Computed values

At the r²SCAN+rVV10 level, the (11-26) face of NbBe3 [R-3m, No. 166] shows a surface energy γ of 3.06 J/m2.

At the r²SCAN level, Mg18Ti6O23 [Pmmm, No. 47] shows an ε∞ (r2SCAN) of 5.30.

At the r²SCAN level, the (31-1) face of Fe3Pd4 [C2/m, No. 12] shows a WF of 4.68 eV.

At the HSEsol level, MgAl2P2S [Pmn21] shows a V/N of 20.9 Å^3/atom.

According to optB86b-vdW, BSCl [Pnma, No. 62] has a magnetization M of 0.00 μB per atom.

According to r²SCAN, MnPt4 [I4/m] has a calculated density of 18.35 g cm⁻³, an energy relative to the most stable decomposition products of 68 meV atom⁻¹, an energy of cohesion of 5.54 eV/atom and a D(EF) of 1.09 per eV per atom.

At the r²SCAN+rVV10 level, tetragonal silicon(IV) sulfide [I-42d, No. 122] shows a ΔHf of -0.75 eV/atom. Experiment gives SiS2 (Ibam) a formation enthalpy of -250.6 kJ/mol (298 K).

At the r²SCAN level, Cd(OH)2 [Cm] shows a G-modulus of 21 GPa and an E-modulus of 56 GPa.

According to r²SCAN, Ba11Ir4O24 [I41/a, No. 88] has a G-modulus of 33 GPa and an E-modulus of 89 GPa.

According to rev-vdW-DF2, SrAu2SnSe4 [I222, No. 23] has a calculated density of 6.82 g cm⁻³ and an energy relative to the most stable decomposition products of 53 meV atom⁻¹.

At the r²SCAN level, Ca23CeW7PoO48 [P-1, No. 2] shows a ΔHf of -3.00 eV/atom.

According to r²SCAN, the (112) face of W4B3 [C2/m, No. 12] has a surface energy γ of 2.82 J/m2.

At the r²SCAN+U+rVV10 level, Ti2MoSi(PO4)6 [R3, No. 146] shows a V/N of 12.5 Å^3/atom.

According to r²SCAN, Al2Ti7O15 [C2/m] has an elongation of the equilibrium crystal habit of 1.25, a flatness of the Wulff polyhedron of 1.18, a largest {hkl} Wulff area fraction of 28 %, a Wulff-averaged surface energy of 1.27 J/m2 and a ΔEf (5 nm particle) of -3.147 eV/atom.

At the HSEsol level, orthorhombic lanthanum indium oxide shows a ΔHf of -2.68 eV/atom.

According to r²SCAN, the (111) face of Ni3Cr4O9 [C2/c, No. 15] (remark: may be polar) has a surface energy γ of 1.69 J/m2.

According to r²SCAN+U, BaNiP2O7 (barium nickel diphosphate) [P-1, No. 2] has a G-modulus of 36 GPa and an E-modulus of 91 GPa.

According to r²SCAN, Na13Nb4O17 [P-1] (element: O, face: (1 1 1)) has a surface oxygen vacancy formation energy of -0.23 eV.

According to r²SCAN, Nb5Rh5GaGe4 [I-4, No. 82] has a V/N of 17.5 Å^3/atom.

According to GGA-PBEsol, Ta2VB6 [P6/mmm, No. 191] has a calculated density of 10.20 g cm⁻³, an energy relative to the most stable decomposition products of 30 meV atom⁻¹ and a D(EF) of 0.43 per eV per atom.

At the r²SCAN level, Ti3O [P6322, No. 182] shows a magnetization M of 0.00 μB per atom.

According to r²SCAN, Mn3Al2B [P4132, No. 213] has a max. atomic moment of 2.58 Bohr magnetons, a magnetization of 1.25 T, a magnitude of the spin polarization at the Fermi level of 10 % and an energy change from FM to the most stable non-FM ordering of 6 meV per magnetic atom.

At the HSE level, alpha-Ga4GeO8 shows a calculated Eg (direct) of 4.27 eV, a calculated density of 5.64 g cm⁻³ and an energy relative to the most stable decomposition products of -5 meV atom⁻¹.

According to r²SCAN, the (310) face of Sr12Ga4Al10O32Te [I-4, No. 82] has a surface energy γ of 1.04 J/m2.

At the HSE level, LaYO2(CN2) [P21/c, No. 14] shows a calculated Eg (direct) of 4.59 eV.

At the r²SCAN level, NaSc2Ti4Nb4N11 [P-3m1, No. 164] shows a magnetization M of 0.00 μB per atom.

According to r²SCAN, the (01-12) face of Na2BaTe2 [P-3m1, No. 164] has a surface energy γ of 0.31 J/m2.

At the the study of adsorption in BEEF-vdW (on RPBE's structures) level, the (110) face of MgPd2Ga [P4/mmm, No. 123] shows a BEEF-vdW ensemble uncertainty in the H adsorption energy of 0.09 eV, a σ(E_ads) of CO from the BEEF-vdW ensemble of 0.16 eV and a standard deviation of E_ads(H) − E_ads(CO) over the BEEF-vdW ensemble of 0.11 eV.

According to r²SCAN, Pt5Zn2Ge [Pbam, No. 55] has a ΔHf of -0.50 eV/atom.

According to r²SCAN+rVV10, the (111) face of B5AsP4 [C2221, No. 20] (remark: may be polar) has a surface energy γ of 2.38 J/m2.

At the r²SCAN level, ScPd2Zn [I4/mmm, No. 139] shows a magnetization M of 0.00 μB per atom.

According to r²SCAN, HgCdNb2O7 [Ima2, No. 46] has a magnetization M of 0.00 μB per atom.